crystal	system	method	remark	Arrhenius activation energy of the reaction from the adsorbed state (250 °C) [eV]	log10 of the rate constant of the reaction from the adsorbed state in s⁻¹ (250 °C)	log10 of the reverse rate constant in s⁻¹ (250 °C)	log10 of the reaction probability per collision (250 °C)
non-crystalline HfO2 with 6.7 surface OH groups per square nanometer	reaction O-[C6H12BO2]* + HfCl4 → O-HfCl3* + [C6H12BO2]Cl at a full inhibitor layer of pinacolborane (bound by HBpin + H* → BC6H12O2* + H2; 3.3 per nm²), supercell area 1.19 nm², p_gas = 10 Pa	transition-state theory on ωB97M-V//r2SCAN+rVV10	not checked against measurements; a surface atom is drawn up, over an unknown barrier; an unconfirmed saddle; includes a rearrangement of the surface; one patch of a glass that a learned potential made; other bonds change too; the top may be a constrained point on the way into the layer; with estimated vibrations	1.39	-2.0	4.0	-14.8